Calculated properties

formula; symmetry; case; theory; formation energy [eV]
Mg2Pt6B; P4/mmm; Pt_{i} (q = 0) defect, 36-atom supercell, referenced to the pure elements; r²SCAN+SOC; 2.2